Simulation summary

Mg5HgO6 (space group P2/m) by PBE → orientationally averaged effective hole mass (harmonic average) 1.120 m₀
TaVO5 (space group P2/m) by PBEsol+U (remark: doubtful: the gap is so narrow that the bands may be inverted) → orientationally averaged effective hole mass (harmonic average) 1.697 m₀
SrPbTi2O6 (space group Amm2), -3% biaxial strain in the (001) plane by BLYP (remark: doubtful) → orientationally averaged effective hole mass (harmonic average) 1.394 m₀
ordered HTa0.5Nb0.5O3 (space group R-3) by mBJ → orientationally averaged effective hole mass (harmonic average) 0.965 m₀
ordered Rb0.5Li0.5NbO3 (space group R3) by LDA (remark: doubtful: this method may have relaxed the cell to another structure than the given one) → orientationally averaged effective hole mass (harmonic average) 5.438 m₀
ScGe2SbS5 (space group P3m1), (0001) in-plane biaxial strain of -2% by rev-vdW-DF2 (remark: doubtful) → orientationally averaged effective hole mass (harmonic average) 1.211 m₀
SbSI (space group Pnma), +3% shear strain between [010] and [100] by LDA → orientationally averaged effective hole mass (harmonic average) 0.421 m₀, total energy per atom referenced to zero strain 1.060 meV per atom, shear stress 0.407 GPa
Ge2N2O (space group Imm2) by PBE → orientationally averaged effective hole mass (harmonic average) 1.361 m₀
MgCd5S3Se3 (space group P3m1) by revPBE → orientationally averaged effective hole mass (harmonic average) 0.341 m₀
Pb4SSeTe2 (space group Pmm2), +1.6% biaxial strain in the (010) plane by PBEsol (remark: doubtful: the gap is so narrow that the bands may be inverted) → orientationally averaged effective hole mass (harmonic average) 0.104 m₀
PbLaScO4 (space group I4mm) by PBE → orientationally averaged effective hole mass (harmonic average) 0.850 m₀
CuAgBr2 (space group P3m1), (0001) in-plane biaxial strain of +0.5% by GFN1-xTB (tight binding) (remark: doubtful) → orientationally averaged effective hole mass (harmonic average) 2.879 m₀
MoSnO5 (space group Pmn21) by SCAN → orientationally averaged effective hole mass (harmonic average) 2.989 m₀
AlGa2As3 (space group Imm2), +0.8% uniaxial strain parallel to [010] by GLLB-SC → orientationally averaged effective hole mass (harmonic average) 0.149 m₀
ordered In0.5Al0.5N (space group Cm), (001) in-plane biaxial strain of +1.6% by PBE+D3 → orientationally averaged effective hole mass (harmonic average) 0.469 m₀
NiPtHf2Ge2 (space group P-4m2) by r²SCAN → orientationally averaged effective hole mass (harmonic average) 0.399 m₀